At the HSE06 on r2SCAN geometries level, Si3Ge (P-4m2) with Sb on 1.04% of the Si sites (3.8×10²⁰ cm⁻³) (ordered alloy, periodic array of neutral dopants, site beside 2 Si and 2 Ge, at the undoped r2SCAN lattice, site symmetry mm2, no spin-orbit coupling) (remark: this method missed its lab check; another form is close in energy, and other methods may prefer it; the sampled k-points may miss some valleys) shows a Fermi level above the valence band edge of 1.173 eV, an optical effective mass of the electrons of 0.420 m_e and a unscreened plasma energy of 1.11 eV.
At the RPBE//r2SCAN+rVV10 level, the reaction Cl* + H* → HCl(g) (recombinative desorption) at two bonded surface atoms (In-Cl and P-H) on otherwise clean 2×2 reconstruction of the InP(111)A face (1.80 nm² surface cell) (remark: not checked against measurements) shows a reaction energy (to the separated products) of 1.03 eV, a reaction energy (to the adsorbed products, before desorption) of 0.97 eV and a desorption energy of the gaseous product of 0.06 eV.
At the HSE06 level, a V_As–O complex near the interface of Al$_{2}$O$_{3}$ with As-terminated GaAs(001) (0.7 Å beneath the top (001) surface of GaAs, As-terminated, in contact with Al$_{2}$O$_{3}$, interface 1) (remark: one site in one model; the defect moves or rebonds away from this site; includes a wider rearrangement of the stack; not checked against measurements) shows a binding energy (positive if bound) relative to a free O atom (charge +1 before and after) of 8.36 eV, a binding energy (positive if bound) relative to a free O atom (charge 0 before and after) of 7.51 eV and a binding energy (positive if bound) relative to a free O atom (Fermi level at the VBM of GaAs) of 8.35 eV.
According to rev-vdW-DF2//r2SCAN+rVV10, the reaction B(C2H5)3(g) + H* → B(C2H5)2* + C2H6(g) (exchange with a surface group; the molecule's C atom bonds to the surface group's H atom, and the rest of the molecule stays on the surface) at a surface N atom on H-passivated GaN(000$\bar{1}$) (3/4 ML H, 1.05 nm² supercell) (remark: not checked against measurements) has an activation barrier (from the adsorbed state) of 2.12 eV, a transition-state energy (relative to the separated reactants) of 1.52 eV, a reverse barrier (from the adsorbed products) of 2.70 eV and an overall barrier (largest rise from any state to a later one, desorption included) of 2.12 eV.
According to r2SCAN on HSE06 geometries, the ($\mathrm{N_{P}}$ + $\mathrm{V_{Ga}}$) complex in zincblende gallium monophosphide (charge -1, spin 1, about C3v symmetry, nucleus: P with 4 Ga at 2.36 to 2.37 Å, 3.92 Å from the atom with the most spin, mean of 3 alike) (remark: the isotropic part lacks core polarization) has an isotropic ³¹P hyperfine coupling a of 14.4 MHz and an axial ³¹P hyperfine coupling b (A∥ = a + 2b) of 6.57 MHz.
According to r2SCAN on r2SCAN+rVV10 geometries, a surface Co atom (bonded to 9 Co, and to C and O of the adsorbate; level with the adsorbate-free surface's top heavy atom) beside intact adsorbed CF3COOH on bare Co(0001) (coverage 1.19 per nm²) has a Bader charge of Co (ground state) of 0.09 e, a Bader charge of Co (with the core hole, counting its charge) of -0.03 e, a local spin moment of Co (ground state) of 1.52 μB and a local spin moment of Co (with the core hole) of 0.31 μB.
According to LAK on r2SCAN geometries, an O atom (bonded to 1 In and 3 Zn; 2.78 Å from the defect) at an O vacancy (charge 0; the missing O was bonded to 2 In and 1 Zn; nearest metals In at 2.0 Å, In at 2.1 Å, Zn at 2.6 Å, Zn at 2.8 Å and Zn at 3.4 Å) in amorphous In-Zn oxide (In:Zn = 1:3) (remark: such values missed their lab check; a learned potential made the glass; it may ionize in a larger cell) has a quadrupole coupling C_Q of ¹⁷O of -2.28 MHz.
According to r2SCAN+rVV10, a single Cl atom with free-standing graphene containing a 21.8° tilt boundary of 5- and 7-membered rings (remark: r2SCAN+rVV10 missed the one such barrier measured; bonds of the sheet break open) has an energy relative to the free atom (at the transition state for passing through) of 7.66 eV, an energy relative to ½ Cl2 (at the transition state for passing through) of 8.95 eV and an energy relative to an adatom on the pristine sheet (at the transition state for passing through) of 8.54 eV.
At the RPBE on r2SCAN geometries level, vacancy-assisted silicon migration in molybdenum monocarbide (space group #187) (C-substitutional, in a pair with V_C, rich limits at Δμ$_{i}$ = 0 or zero vacancy formation energy, whichever is reached first, without other compounds) (remark: the same calculation in r2SCAN missed its lab check; diffusion in real samples may be far faster) shows an activation energy of diffusion with equilibrium vacancies (Mo-rich) of 3.61 eV and an activation energy of diffusion with equilibrium vacancies (C-rich) of 3.97 eV.
According to LAK on r2SCAN geometries, an In atom (bonded to 5 O; to 6 O without the defect; 2.16 Å from the defect) at an O vacancy holding one H (charge -1; as H on metal; the missing O was bonded to 2 In, 1 Ga and 1 Zn; nearest metals Zn at 2.0 Å, In at 2.2 Å, In at 2.3 Å, Ga at 2.5 Å and Ga at 3.3 Å) in amorphous In-Ga-Zn oxide (In:Ga:Zn = 4:1:1) (remark: such values missed their lab check, which had only other elements; a learned potential made the glass; it may ionize in a larger cell; metals trap two of the electrons, and in HSE06 such forms are almost never as stable as charge +1) has a quadrupole coupling C_Q of ¹¹⁵In of -106 MHz.
At the RPBE on r2SCAN geometries level, $\mathrm{Sc_{Al}}$ in Ru$_{2}$Al$_{3}$ (space group #139) (energetically preferred site among the inequivalent ones) (remark: not checked against measurements) shows a solution energy (against bulk Sc and bulk Al) of 0.09 eV.
According to PBEsol, germanium atoms randomly occupying tungsten lattice sites in wolfram (space group #229) (c = 6.0/100 per lattice site) has a density of states at the Fermi level of 0.43 states/(eV atom).